Crystal  Space group  System  Method  Remark  Result
hexagonal potassium barium antimonide (KBaSb)  P-62m  -  diffusion Monte Carlo on cohesion (with LDA's fixed nodes)  -  DMC cohesive energy 2.76 eV/atom
orthorhombic Na4P2Se6  Cmce  -  DFT-r2SCAN  -  calculated smallest direct band-gap energy Eg,dir 2.49 eV
tetragonal sodium technetium fluoride (Na2TcF6)  P42/mnm  -  DFT-HSE06  -  calculated smallest direct band-gap energy Eg,dir 5.79 eV
rhombohedral gold titanium nitride (Au4Ti5N4)  R-3m  -  DFT-r2SCAN  -  net magnetization 0.00 μB/atom
trigonal manganese iron gallium sulfide (Mn3FeGaS6)  P3m1  -  DFT-r2SCAN  -  crystallographic density Dx 3.77 g/cm3; energy above the convex hull of competing phases 33 meV/atom; cohesive energy of the solid 4.07 eV/atom
IrSb2  P21/c  -  DFT-r2SCAN  -  enthalpy of formation -0.43 eV/atom
Ta4NbC3Sb  P-3m1  -  r2SCAN+rVV10  -  atomic volume 14.7 Å^3/atom
orthorhombic sodium aluminum arsenide (Na3AlAs2)  Ibam  -  r2SCANh  -  atomic volume 24.1 Å^3/atom
cubic Ba-Sn compound Ba2Sn  Fm-3m  -  DFT-r2SCAN  -  crystallographic density Dx 4.37 g/cm3; energy above the convex hull of competing phases 44 meV/atom; cohesive energy of the solid 3.17 eV/atom
YCoC2  Amm2  -  DFT-PBE  -  crystallographic density Dx 5.92 g/cm3; energy above the convex hull of competing phases -100 meV/atom; cohesive energy of the solid 6.59 eV/atom; DOS(EF) 0.40 per eV per atom
tetragonal Ba-Ni-Sn compound Ba12Ni2Sn3  I4/mmm  -  DFT-r2SCAN  -  crystallographic density Dx 4.88 g/cm3; cohesive energy of the solid 2.89 eV/atom; DOS(EF) 0.43 per eV per atom
monoclinic cesium lutetium indium bromide (Cs2LuInBr6)  P21/c  -  r2SCAN+rVV10  -  atomic volume 38.2 Å^3/atom
tetragonal europium sulfide (EuS2)  I4/mcm  -  r2SCAN+rVV10  the magnetic order is undecided  maximum on-site magnetic moment 6.78 μ_B; magnetization 1.24 T; modulus of the electron spin polarization P(EF) 100 %; lowest energy among non-FM spin configurations, referenced to FM 4 meV per magnetic atom
Cs2AgF5  C2/m  -  DFT-r2SCAN  -  atomic volume 20.4 Å^3/atom
rhombohedral thallium gadolinium sulfide (TlGdS2)  R-3m  -  r2SCAN+rVV10  -  enthalpy of formation -1.69 eV/atom
orthorhombic yttrium magnesium osmium boride (YMgOs4B4)  F222  spin-restricted  DFT-r2SCAN  -  enthalpy of formation -0.30 eV/atom